First-principles data

| formula | symmetry | case | functional | workfunction [eV] |
|---|---|---|---|---|
| USbTe (1 0 1) | P4/nmm, no. 129 | top layer Te, then Sb | r²SCAN+rVV10 | 4.6 |
| Co3Ga (1 0 0) | Fm-3m, no. 225 | top layer a half layer of Co, then CoGa | DFT-r2SCAN | 4.7 |
| fcc neptunium dihydride (1 1 0) | - | top layer NpH2, then NpH2 | DFT-r2SCAN | 1.9 |
| Y3Si4 | Cmcm | (010) surface, ending in Y over 2 Si | DFT-r2SCAN | 2.6 |
| ScNi5 | P6/mmm | (10-11) surface, ending in Ni over Ni and Ni | DFT-r2SCAN | 4.3 |
| WRu6Al5 (0 2 1) | Cmmm, no. 65 | top layer a half layer of Ru, then Al, Ru, Al, Ru, Al, Ru and W | DFT-r2SCAN | 4.6 |
| Sc4BBi2 | I4/mmm | (101) surface, ending in Sc over ScB | DFT-r2SCAN | 3.4 |
| Hf2NbSb | P4/mmm | (100) surface, ending in 2 Hf over NbSb | DFT-r2SCAN | 3.7 |
| Hf3Ge2 (1 1 0) | P4/mbm, no. 127 | top layer Ge, then Hf2Ge2 | DFT-r2SCAN | 4.5 |
| Ca2Pd2Ag | Immm | (011) surface, ending in Ca over Pd | DFT-r2SCAN | 3.0 |
| IrBi2 (0 1 0) | P21/c, no. 14 | top layer Bi, then Ir | r²SCAN+rVV10 | 4.4 |
| PtSi3P2 (2 0 -3) | P1, no. 1 | top layer 0.5 Si (out of PtSi2P), then SiP | DFT-r2SCAN | 4.8 |
| rock-salt holmium monoselenide (1 0 0) | Fm-3m, no. 225 | top layer HoSe, then HoSe | DFT-r2SCAN | 2.8 |
| Cu2CdGeTeSe3 | Cm | (20-1) surface, ending in Ge over CdSe2 | r²SCAN+rVV10 | 5.2 |
| Sr2Pd3P3 (1 1 6) | Immm, no. 71 | top layer 2 P, then Pd | DFT-r2SCAN | 3.5 |
| Sc3S4 (1 0 0) | C2/m, no. 12 | top layer a half layer of Sc, then 2 S | DFT-r2SCAN | 2.1 |